With rev-vdW-DF2, we obtain for the elementary step CpH* → (Cp)* + H* over Ni(111) (remark: this method missed its lab check) a transition-state energy relative to the adsorbed reactant of 0.26 eV and an ETS − E(gas-phase reactant) of -1.47 eV. With rev-vdW-DF2, we obtain for CH2* → CH* + H* on the Ni/Si-terminated NiSi(010) surface (lattice parameters b < a < c) (remark: this method missed its lab check) a transition-state energy relative to the adsorbed reactant of 0.82 eV. With optB88-vdW//rev-vdW-DF2, we obtain for the reaction NHN* → NH* + N* on Hf/N-terminated HfN(100) (remark: the same calculation in rev-vdW-DF2 missed its lab check; the program warned about an electronic state; only an estimate, as no saddle converged) a transition-state energy relative to the adsorbed reactant of 1.07 eV. With rev-vdW-DF2, we obtain for the elementary step Ti(HBr)(NH2)Br2* → Ti(NH2)Br2* + HBr* on TiN(100) with mixed N/Ti termination (remark: this method missed its lab check; freeing the products takes more than this barrier; only an estimate, as no saddle converged; a reactant or product has no intact minimum) a transition-state energy relative to the adsorbed reactant of 0.20 eV. Calculations on dissociation of adsorbed CH2NH2 into adsorbed CH2NH and an adsorbed H atom on Al-terminated γ-TiAl(110) with rev-vdW-DF2 (remark: this method missed its lab check) yield a transition-state energy relative to the adsorbed reactant of 1.03 eV. With r2SCAN+rVV10//rev-vdW-DF2, we obtain for the dissociation of adsorbed CH3C(CH2)(CH3)NH2 into adsorbed CH3C(CH)(CH3)NH2 and H on Ir(111) (remark: the same calculation in rev-vdW-DF2 missed its lab check) a transition-state energy relative to the adsorbed reactant of 0.31 eV. With optB88-vdW//rev-vdW-DF2, we obtain for the decomposition of chemisorbed or physisorbed CH3N(C)CH2CH2N(CH3)CH3 to surface-bound CH3N(C)CH2CH2N(CH2)CH3 and H on Al/Ni-terminated NiAl(110) (remark: the same calculation in rev-vdW-DF2 missed its lab check) a transition-state energy relative to the adsorbed reactant of 1.54 eV. Calculations on the dissociation of adsorbed Al(CH3) into adsorbed Al and CH3 on the Co(0001) surface with r2SCAN+rVV10//rev-vdW-DF2 (remark: the same calculation in rev-vdW-DF2 missed its lab check) yield a transition-state energy relative to the adsorbed reactant of 1.24 eV. With r2SCAN+rVV10//rev-vdW-DF2, we obtain for SiI3OCH(CH2N(CH3)2)(CH3)* → dmap* + SiI3* on Si-terminated NiSi2(111) (dmap: 1-dimethylamino-2-propoxide) (remark: the same calculation in rev-vdW-DF2 missed its lab check; only an estimate, as no saddle converged) a transition-state energy relative to the adsorbed reactant of 0.32 eV and an ETS − E(gas-phase reactant) of -1.16 eV. With RPBE//rev-vdW-DF2, we obtain for the reaction CHCHCHC* → CCHCHC* + H* on Al-terminated θ-CuAl2(001) a transition-state energy relative to the adsorbed reactant of 1.36 eV. With optB88-vdW//rev-vdW-DF2, we obtain for the reaction Ta(NH3)I3* → Ta(NH2)I3* + H* on N-terminated ε-TaN(10-11) (remark: the same calculation in rev-vdW-DF2 missed its lab check; further bonds break past the saddle) a transition-state energy relative to the adsorbed reactant of 0.65 eV. With RPBE//rev-vdW-DF2, we obtain for the dissociation of adsorbed CHCHO into adsorbed C2H2 and O on Mo(321) a transition-state energy relative to the adsorbed reactant of 0.45 eV. Calculations on Al(CH3)I2(a) → AlI2(a) + CH3(a) on the copper (111) surface with optB88-vdW//rev-vdW-DF2 (remark: the same calculation in rev-vdW-DF2 missed its lab check) yield a transition-state energy relative to the adsorbed reactant of 1.26 eV and an ETS − E(gas-phase reactant) of -0.94 eV. Calculations on the reaction TaCl2* → TaCl* + Cl* on Al-terminated Al3Ta(110) with rev-vdW-DF2 (remark: this method missed its lab check) yield a transition-state energy relative to the adsorbed reactant of 0.68 eV. With optB88-vdW//rev-vdW-DF2, we obtain for the reaction Ru(Me-amd)2(CO)2* → Ru(CH3NC(CH3)NCH2)(Me-amd)(CO)2* + H* on Ru(0001) precovered with 5.0 H per nm² (1.59 nm² cell, Me-amd: N,N'-dimethylacetamidinate) (remark: the same calculation in rev-vdW-DF2 missed its lab check on clean surfaces' barriers; the search may have missed a lower arrangement of the layer) a transition-state energy relative to the adsorbed reactant of 0.79 eV, an ETS − E(gas-phase reactant) of -2.70 eV and a difference in gas-referenced transition-state energy between the covered and clean surfaces (covered − clean) of 0.05 eV. Calculations on the decomposition of chemisorbed or physisorbed SiClF3 to surface-bound SiClF2 and F on Co/Si-terminated CoSi(100) with optB88-vdW//rev-vdW-DF2 (remark: the same calculation in rev-vdW-DF2 missed its lab check; only an estimate, as no saddle converged) yield a transition-state energy relative to the adsorbed reactant of 0.61 eV and an ETS − E(gas-phase reactant) of 0.14 eV. With optB88-vdW//rev-vdW-DF2, we obtain for dissociation of adsorbed SiBr3I into SiBr3* and I* on Si-terminated Mo3Si(110) (remark: the same calculation in rev-vdW-DF2 missed its lab check; DFT didn't follow the whole path) a transition-state energy relative to the adsorbed reactant of 0.02 eV and an ETS − E(gas-phase reactant) of -0.93 eV. With optB88-vdW//rev-vdW-DF2, we obtain for the decomposition of chemisorbed or physisorbed RhF3 to surface-bound RhF2 and F on Al/Rh-terminated RhAl(110) (remark: the same calculation in rev-vdW-DF2 missed its lab check) a transition-state energy relative to the adsorbed reactant of 0.45 eV. With optB88-vdW//rev-vdW-DF2, we obtain for CH3OH(ads) → CH3O(ads) + H(ads) on Si-terminated PtSi(011) (axes b < a < c) (remark: the same calculation in rev-vdW-DF2 missed its lab check) a transition-state energy relative to the adsorbed reactant of 0.31 eV and an ETS − E(gas-phase reactant) of -0.50 eV. With rev-vdW-DF2, we obtain for Al(N(CH3)2)(Cp)* decomposition to Al(Cp)* and N(CH3)2* on Al3Sc(111) (Al/Sc-terminated) (remark: this method missed its lab check) a transition-state energy relative to the adsorbed reactant of 0.75 eV. With optB88-vdW//rev-vdW-DF2, we obtain for the reaction Rh(MeCp)(chd)* → Rh(cyclo[C(CH2)CHCHCHCH])(chd)* + H* on Rh(211) (chd: 1,3-cyclohexadiene) (remark: the same calculation in rev-vdW-DF2 missed its lab check) a transition-state energy relative to the adsorbed reactant of 0.55 eV and an ETS − E(gas-phase reactant) of -2.52 eV. Calculations on dissociation of adsorbed H2 into 2 adsorbed H atoms on W(110) with RPBE//rev-vdW-DF2 yield a transition-state energy relative to the adsorbed reactant of 0.05 eV and an ETS − E(gas-phase reactant) of -0.20 eV. With optB88-vdW//rev-vdW-DF2, we obtain for CHNH2(ads) → CHNH(ads) + H(ads) on Si-terminated IrSi(011) (axes b < a < c) (remark: the same calculation in rev-vdW-DF2 missed its lab check) a transition-state energy relative to the adsorbed reactant of 0.93 eV. Calculations on the elementary step C2* → 2C* on aluminum-terminated Al3Ti(110) with rev-vdW-DF2 (remark: this method missed its lab check; the saddle has no imaginary mode on a rigid slab) yield a transition-state energy relative to the adsorbed reactant of 1.35 eV.